Calculations on O at the (210)[001] Σ5 STGB of bcc W (solute coverage 1.11 atoms/nm²) with r2SCAN (remark: this method missed its lab check) yield a solute segregation energy from its most stable site in bulk W to the most favourable segregation site (negative for exothermic segregation) of -3.41 eV.

With r2SCAN, we obtain for Pbca HfO2 doped with 6.25% La on the cation sublattice, with 1.56% charge-compensating plus 1.56% uncompensated vacancies on the O sublattice (fully relaxed, single Hf30La2O62 SQS) (remark: not checked against measurements) an E − E_Pca2_1 of -9.3 meV per formula unit.

With DD-r2SCAN, we obtain for a Fe-on-Al substitution (Fe_Al) in rhombohedral lanthanum aluminate [R-3c] (total magnetization (μB): 5 for q = 0, 4 for q = -1) a trap level E_t − E_v (0/−1) of 4.30 eV and a trap depth E_c − E_t (0/−1) of 1.94 eV.

With LDA, we obtain for a 5-layer stack of H-MoTe2 in AbA BcB CaC AbA CaC stacking (sites lettered from the bottom, anions in capitals) (remark: not checked against measurements) an atom-averaged electrostatic potential of layer 2 minus that of layer 1 (counting from the bottom) of -54.8 mV, an atom-averaged electrostatic potential of layer 3 minus that of layer 2 (counting from the bottom) of -69.6 mV, an atom-averaged electrostatic potential of layer 4 minus that of layer 3 (counting from the bottom) of -63.0 mV and an atom-averaged electrostatic potential of layer 5 minus that of layer 4 (counting from the bottom) of 48.7 mV.